- CoTeBr [Cm, #8], substitutional iodine impurity at the tellurium site (I_Te), on 1 of 12 sublattice sites: PET-OMat-S (machine-learned potential) (remark: doubtful: it includes the strain energy of another functional's geometry) substitution energy 0.79 eV
- yttrium indium oxide [P63cm, #185], substitutional platinum impurity at the indium site (Pt_In), on 1 of 6 sublattice sites: r2SCAN meta-GGA total magnetic moment per cell 1 μB, largest local magnetic moment (spin contribution) 0.440 μB